First-principles data

Compound & Space group & System & Method & Remark & Result \\
\hline
PdSnTeSe$_3$ & P2$_1$, monoclinic & - & DFT-PBEsol & - & density of states within about 0.4 eV of the Fermi level 0.310 states/eV per atom \\
Fe6In2SnSb & P-6m2 & spins ferromagnetic & DFT-PBEsol & - & theoretical band gap 0.00 eV \\
SrMoTeO$_6$ & P312, trigonal & - & DFT-PBEsol & - & volume 14.7 Å³ per atom \\
ScHf$_3$C$_2$O$_2$ & P3m1, trigonal & - & MACE-MPA-0 (machine-learned potential) & without LO-TO splitting & highest zone-center phonon frequency 467 cm⁻¹ \\
Mg$_2$CdSnSe$_4$ & Fmmm, orthorhombic & - & SevenNet-l3i5 (machine-learned potential) & - & formation energy -0.79 eV per atom \\
Sr$_2$CaRuO$_6$ & I4/m, tetragonal & (001)-plane biaxial strain: -1.6% & HSE12s & doubtful & theoretical band gap 0.95 eV \\
Ni$_5$PdIn$_2$ & I4/mmm, tetragonal & - & optB88-vdW & doubtful: it includes the strain energy of another functional's geometry & formation energy -0.01 eV per atom \\
CaO$_2$ & Pna2$_1$, orthorhombic & - & mBJ & doubtful & mean electron effective mass 1.95 electron masses \\